DFT results

At the r2SCAN+U level, Li2NiMnO4 in C2/m shows a magnetic moment of 0.0 μB/atom.
At the r2SCAN level, In₂Ge₂O₇ in No. 227 shows a magnetic moment of 0.0 μB/atom.
At the r2SCAN+rVV10 level, BaSnP₂S₆ in No. 7 shows a formation energy of -0.9 eV/atom.
At the r2SCAN+rVV10 level, IrTeCl in No. 12 shows a formation energy of -0.5 eV/atom.
At the r2SCAN level, SrBi6Te in P4/mmm shows a magnetic moment of 0.0 μB/atom.
According to r2SCAN, CoNiSiP in No. 26 has a density of 6.35 g/cm³, an energy above competing phases of 40 meV/atom, a cohesive energy of 4.83 eV/atom and a states at Fermi level of 0.31 per eV per atom.
According to PBEsol, NaLi2PtH3 in P4/mmm has a volume of 11 Å³/atom.
At the HSE06 level, AgSc(CO₃)₂ in No. 148 shows a computed least direct gap of 5.00 eV.